First-principles data

Within r²SCAN ΔSCF on r²SCAN+rVV10 geometries, a C atom (bonded to 2 H, O and C) of gaseous butanol (BuOH) (isolated molecule) is found to have a C 1s ionization potential (IP, relative to vacuum, aligned to one experimental line) of 292.09 eV, a C 1s XPS peak shift in binding energy, referenced to C with 4 bonded H neighbours in CH<sub>4</sub> vapour of 1.25 eV, an initial-state contribution to the C 1s core-level shift relative to C bonded to 4 H in gas-phase CH<sub>4</sub> of 1.78 eV and a final-state effect on the C 1s core-electron binding energy shift from C bonded to 4 H in gaseous CH<sub>4</sub> of -0.53 eV.
Within PBEsol ΔSCF on r²SCAN+rVV10 geometries, a C atom (bonded to 3 H and C) of intact adsorbed SiMe3(OEt) on amorphous Al<sub>2</sub>O<sub>3</sub> surface at a coverage of 7.2 OH per nm² (coverage 0.90 per nm²) (remark: its lab check passed, but had no case like this; one small patch, and a learned potential made the glass; the surface is metastable, as it has a lower form) is found to have a C 1s core ionization energy (relative to the vacuum level of the surface with no adsorbate, calibrated using one experimental peak) of 290.43 eV.
A C atom (in C2H6Al; bonded to 3 H and Al, and to Ru of the surface) of the adsorbed product of the step AlMe3 → AlMe2* + Me* on clean Ru(0001) surface (coverage 0.99 per nm²) was studied in PBEsol ΔSCF on r²SCAN+rVV10 geometries (remark: its lab check passed, but had no case like this; the product may have lower forms), where its C 1s core-level binding energy relative to E<sub>F</sub> (calibrated against one experimental peak) equals 283.65 eV.
Within RPBE ΔSCF on r²SCAN+rVV10 geometries, a C atom (in C3H9Si; bonded to 3 H and Si; one of 3 alike) of reacted SiHMe3 (split into C3H9Si (on Co) and H (on Co)) on clean Co(0001) surface (coverage 1.19 per nm²) (remark: its lab check passed, but had no case like this; other products may be lower) is found to have a C 1s core-level binding energy relative to E<sub>F</sub> (calibrated against one experimental peak) of 283.47 eV.
A C atom (bonded to 3 H and C; 3.4 Å above the adsorbate-free surface's top heavy atom; one of 3 alike) of intact adsorbed Si(OEt)4 on bare Rh(111) (coverage 1.01 per nm²) was studied in PBEsol ΔSCF on r²SCAN+rVV10 geometries (remark: its lab check passed, but had no case like this; the hole is probably overscreened in this small cell), where its C 1s core-level binding energy relative to E<sub>F</sub> (calibrated against one experimental peak) equals 284.98 eV.
Within r²SCAN ΔSCF on r²SCAN+rVV10 geometries, a C atom (bonded to 3 H and C) of intact adsorbed butanal on Mo(110) surface with a 1/2 ML (2×1) oxygen overlayer in threefold sites (coverage 0.89 per nm²) (remark: its lab check passed, but had no case like this; the hole is probably overscreened in this small cell) is found to have a C 1s core-level binding energy relative to E<sub>F</sub> (calibrated against one experimental peak) of 284.60 eV.
Within r²SCAN ΔSCF on r²SCAN+rVV10 geometries, a C atom (bonded to O and Co, and to O of the surface) of intact adsorbed CoCp(CO)2 on hydroxyl-covered monoclinic HfO<sub>2</sub>(-111) with OH densities of 2.3 nm⁻² (terminal) and 2.3 nm⁻² (bridging) (coverage 0.76 per nm²) (remark: its lab check passed, but had no case like this; a bond of the surface opens; less sure, as electrons probably drifted into a level that the hole pulls down) is found to have a C 1s core ionization energy (relative to the vacuum level of the surface with no adsorbate, calibrated using one experimental peak) of 292.35 eV.
A C atom (bonded to 2 H and 2 C; one of 2 alike) of intact adsorbed BuSH on bare C54-TiSi2(001) (coverage 0.64 per nm²) was studied in RPBE ΔSCF on r²SCAN+rVV10 geometries (remark: its lab check passed, but had no case like this; the thin slab distorts; the surface is metastable, as it has a lower form; the hole is probably overscreened in this small cell), where its C 1s core-level binding energy relative to E<sub>F</sub> (calibrated against one experimental peak) equals 285.75 eV.
Within HSE06 ΔSCF on r²SCAN+rVV10 geometries, a C atom (in C2H4O; bonded to H, O and C, and to O of the surface) of reacted MeCHO (turned into C2H5O2 (with OH from the slab, on Si)) on (101)-oriented α-cristobalite SiO<sub>2</sub> with a single-silanol surface concentration of 4.9 × 10¹⁴ cm⁻² (coverage 0.61 per nm²) (remark: its lab check passed, but had no case like this; other products may be lower) is found to have a C 1s core ionization energy (relative to the vacuum level of the surface with no adsorbate, calibrated using one experimental peak) of 293.99 eV.
A C atom (in C6H6N; bonded to H and 2 C; one of 4 alike) of the adsorbed product of the step aniline → NHPh* + H* (aniline dissociates at a bond to H) on clean Cu(111) surface (coverage 1.14 per nm²) was studied in RPBE ΔSCF on r²SCAN+rVV10 geometries (remark: its lab check passed, but had no case like this; the product may have lower forms), where its C 1s core-level binding energy relative to E<sub>F</sub> (calibrated against one experimental peak) equals 284.15 eV.
A C atom (in C2F3O2; bonded to 2 O and C) of reacted CF3COOH (split into C2F3O2 (on Ir) and H (on O)) on 0.25 ML O(fcc)/Ir(111)-(2×2) (coverage 0.98 per nm²) was studied in PBEsol ΔSCF on r²SCAN+rVV10 geometries (remark: its lab check passed, but had no case like this; other products may be lower), where its C 1s core-level binding energy relative to E<sub>F</sub> (calibrated against one experimental peak) equals 287.31 eV.
A C atom (in C2H5S; bonded to 3 H and C) of reacted EtSH (split into C2H5S (on Ga) and H (on N)) on bare GaN(10-10) (coverage 1.01 per nm²) was studied in r²SCAN ΔSCF on r²SCAN+rVV10 geometries (remark: its lab check passed, but had no case like this; other products may be lower), where its C 1s core ionization energy (relative to the vacuum level of the surface with no adsorbate, calibrated using one experimental peak) equals 289.55 eV.
Within PBEsol ΔSCF on r²SCAN+rVV10 geometries, a C atom (bonded to 3 H and Zn; one of 2 alike) of intact adsorbed ZnMe2 on amorphous InGaZnO<sub>4</sub> surface at a coverage of 6.9 OH per nm² (coverage 0.86 per nm²) (remark: its lab check passed, but had no case like this; one small patch, and a learned potential made the glass; the surface is metastable, as it has a lower form) is found to have a C 1s core ionization energy (relative to the vacuum level of the surface with no adsorbate, calibrated using one experimental peak) of 288.10 eV.
Within PBEsol ΔSCF on r²SCAN+rVV10 geometries, a C atom (in C4H9O; bonded to 2 H and 2 C; one of 2 alike) of reacted butanal (turned into C4H9O (with H from the slab, on Si)) on Si(100)-(2×1), with one H on each dimer atom (coverage 0.85 per nm²) (remark: other products may be lower) is found to have a C 1s core ionization energy (relative to the vacuum level of the surface with no adsorbate, calibrated using one experimental peak) of 289.23 eV.
A C atom (bonded to 3 H and C; C-C 1.49 Å; the lower in binding energy of 2 such; one of 2 alike) of gaseous pentamethylcyclopentadiene (C5Me5H) (isolated molecule) was studied in RPBE ΔSCF on r²SCAN+rVV10 geometries, where its C 1s ionization potential (IP, relative to vacuum, aligned to one experimental line) equals 290.27 eV and its C 1s XPS peak shift in binding energy, referenced to C with 4 bonded H neighbours in CH<sub>4</sub> vapour equals -0.57 eV.
Within PBEsol ΔSCF on r²SCAN+rVV10 geometries, a C atom (in C2H6N; bonded to 3 H and N; one of 2 alike) of the adsorbed product of the step SiMe3(NMe2) → SiMe3* + NMe2* on clean β-Ga<sub>2</sub>O<sub>3</sub>(010) surface (coverage 0.73 per nm²) (remark: its lab check passed, but had no case like this; the surface is metastable, as it has a lower form; the product may have lower forms) is found to have a C 1s core ionization energy (relative to the vacuum level of the surface with no adsorbate, calibrated using one experimental peak) of 291.05 eV.
A C atom (bonded to H and 2 C; one of 4 alike) of intact adsorbed benzotriazole on clean TiN(100) (coverage 0.86 per nm²) was studied in PBEsol ΔSCF on r²SCAN+rVV10 geometries (remark: its lab check passed, but had no case like this), where its C 1s core-level binding energy relative to E<sub>F</sub> (calibrated against one experimental peak) equals 284.60 eV.
Within PBEsol ΔSCF on r²SCAN+rVV10 geometries, a C atom (bonded to 2 Ru and 2 Al of the surface) of reacted CF (split into C (on Al and Ru) and F (on Al and Ru)) on clean RuAl(110) (coverage 1.00 per nm²) (remark: its lab check passed, but had no case like this; other products may be lower) is found to have a C 1s core-level binding energy relative to E<sub>F</sub> (calibrated against one experimental peak) of 283.58 eV.
Within r²SCAN ΔSCF on r²SCAN+rVV10 geometries, a C atom (in C7H13N2Zr; bonded to H, 2 C and Zr; one of 5 alike) of the adsorbed product of the step N-Zr(C5H5)(NMe2)2* + NH3 → N-Zr(C5H5)(NH2)(NMe2)* + HNMe2 (earlier: ZrCp(NMe2)3 binds at N-H and loses NMe2 as HNMe2) on β-Si3N4(0001) with 6.0 NH2 and 6.0 NH per nm² (coverage 0.67 per nm²) (remark: its lab check passed, but had no case like this; the product may have lower forms) is found to have a C 1s core ionization energy (relative to the vacuum level of the surface with no adsorbate, calibrated using one experimental peak) of 288.89 eV.
Within PBEsol ΔSCF on r²SCAN+rVV10 geometries, a C atom (in C4F5; bonded to 2 F and C, and to Si of the surface) of reacted hexafluorobutadiene (split into C4F5 (on Ni and Si) and F (on Si)) on clean NiSi(010) surface (indexed in Pnma with b as the shortest axis) (coverage 0.89 per nm²) (remark: its lab check passed, but had no case like this; the thin slab distorts; the surface is metastable, as it has a lower form; other products may be lower) is found to have a C 1s core-level binding energy relative to E<sub>F</sub> (calibrated against one experimental peak) of 287.70 eV.
A C atom (bonded to H and 2 N) of gaseous N,N'-diisopropylformamidine (HiPr-fmd) (isolated molecule) was studied in PBEsol ΔSCF on r²SCAN+rVV10 geometries, where its C 1s ionization potential (IP, relative to vacuum, aligned to one experimental line) equals 291.83 eV and its C 1s XPS peak shift in binding energy, referenced to C with 4 bonded H neighbours in CH<sub>4</sub> vapour equals 0.99 eV.
Within r²SCAN ΔSCF on r²SCAN+rVV10 geometries, a C atom (in C6H19N2Si, which has no bond to the surface; bonded to 3 H and N; C-N 1.49 Å; one of 3 alike) of reacted SiMe2(NMe2)2 (turned into C6H19N2Si (with H from the slab, with no bond to the surface)) on hydroxyl-covered anatase TiO<sub>2</sub>(001) with a terminal OH density of 4.7 × 10¹⁴ cm⁻² (coverage 0.78 per nm²) (remark: its lab check passed, but had no case like this; the real surface's full reconstruction is left out; other products may be lower) is found to have a C 1s core ionization energy (relative to the vacuum level of the surface with no adsorbate, calibrated using one experimental peak) of 291.98 eV.
A C atom (bonded to 2 H and 2 C; C-C 1.49 to 1.52 Å) of gaseous 1-ethylcyclopentadiene (EtCpH) (isolated molecule) was studied in HSE06 ΔSCF on r²SCAN+rVV10 geometries, where its C 1s ionization potential (IP, relative to vacuum, aligned to one experimental line) equals 290.71 eV and its C 1s XPS peak shift in binding energy, referenced to C with 4 bonded H neighbours in CH<sub>4</sub> vapour equals -0.13 eV.
Within r²SCAN ΔSCF on r²SCAN+rVV10 geometries, a C atom (bonded to 3 H and C) of gaseous acetaldehyde (MeCHO) (isolated molecule) is found to have a C 1s ionization potential (IP, relative to vacuum, aligned to one experimental line) of 291.47 eV, a C 1s XPS peak shift in binding energy, referenced to C with 4 bonded H neighbours in CH<sub>4</sub> vapour of 0.63 eV, an initial-state contribution to the C 1s core-level shift relative to C bonded to 4 H in gas-phase CH<sub>4</sub> of 0.97 eV and a final-state effect on the C 1s core-electron binding energy shift from C bonded to 4 H in gaseous CH<sub>4</sub> of -0.34 eV.